DFT results

[BEEF-vdW] Ni5Pd7, (100)-oriented slab, thickness ≈ 11 Å: electron work function = 5.16 eV
[PET-OMat-S (machine-learned potential)] Cl6CsInMn (11-20) surface [#149], 9.8-Å-thick slab: surface energy σ = 0.12 J m⁻²
[HSE06] AgSe4Zr2 [#141], Au atom occupying an Ag lattice site, 1 of 4 replaced: density of states N(E) averaged over approximately EF ± 0.4 eV = 0.374 states/eV per atom
[r2SCAN] Ba2Cu3O5 [#65]: volume = 15.0 Å³ per atom
[r2SCAN] InScZn (10-10) surface [#189], 13.1-Å-thick slab: nearest-neighbor distance averaged over all atoms = 2.804 Å, film thickness (nucleus to nucleus) = 11.45 Å, shortest interatomic distance = 2.715 Å
[PBEsol] Hf5RuRh4, (110) film, about 9 Å thick, with Co for the outermost Rh: density of states N(E) averaged over approximately EF ± 0.2 eV = 0.636 states/eV per atom
[r2SCAN] B-tantala, Ir atom occupying a Ta lattice site, 1 of 8 replaced: theoretical highest occupied to lowest unoccupied eigenvalue gap = 0.451 eV
[HSE06] Ag8Cu, (100)-oriented slab, ~9 Å slab cut parallel to the {731} planes of the cubic parent structure: electron work function = 4.05 eV